freestanding (010)-oriented HfO2 thin film 6 cation layers thick, cut from the ferroelectric orthorhombic Pca2_1 phase, polar axis ∥ c, surface O-to-Cl exchange (2 Cl per O) at a coverage of 1 exchanged O per 26 Å² on each face
functional: HSE06 on r²SCAN+rVV10 geometries
remark: not checked against measurements
surface energy (mean of both faces, relative to the crystal and free HCl and H2O at 0 K): 1.14 J/m2
energy relative to the bulk monoclinic (P21/c) phase and free HCl and H2O at 0 K: 384.8 meV per cation
energy of the crystal that it was cut from relative to the bulk monoclinic (P21/c) phase: 72.4 meV per cation
energy change from the bare film (per O replaced by 2 Cl, taking up HCl and giving off H2O, negative if favorable): -1.294 eV
magnitude of the difference between its faces' vacuum levels: 0.00 eV
change in ionisation energy from the bare film (from the bulk band edge, mean of both faces): 1.09 eV

a free-standing (001) film of 6 cation layers cut from antipolar orthorhombic (Pbca) Hf0.5Zr0.5O2, indexed on a 10.0 × 5.2 × 5.1 Å cell, Hf and Zr in alternate planes, bare
functional: one-shot HSE06 on r²SCAN+rVV10 orbitals and geometries
remark: not checked against measurements
surface energy (mean of both faces): 1.75 J/m2
energy relative to the bulk monoclinic (P21/c) phase: 532.1 meV per cation
energy of the crystal that it was cut from relative to the bulk monoclinic (P21/c) phase: 55.1 meV per cation

unsupported 3-cation-layer ZrO2 (101) slab cleaved from the tetragonal P42/nmc phase, both surfaces with 4 × (2 F in place of one O) per 45 Å² cell each, indexed to a 3.6 Å × 3.6 Å × 5.2 Å cell
functional: PBEsol on r²SCAN+rVV10 geometries
remark: not checked against measurements; it may have no barrier to the lower form; only metastable
surface energy (mean of both faces, relative to the crystal and free HF and H2O at 0 K): -0.67 J/m2
energy relative to the bulk monoclinic (P21/c) phase and free HF and H2O at 0 K: -238.6 meV per cation
energy change from the bare film (per O replaced by 2 F, taking up HF and giving off H2O, negative if favorable): -1.315 eV
magnitude of the difference between its faces' vacuum levels: 0.00 eV